First-principles data

Compound, Symmetry, Functional, Density [g/cm³], Energy above competing phases [meV/atom], Cohesive energy [eV/atom], States at Fermi level [per eV per atom]
HfPtSi, Pnma, r2SCAN meta-GGA, 13.89, -97, 6.73, 0.07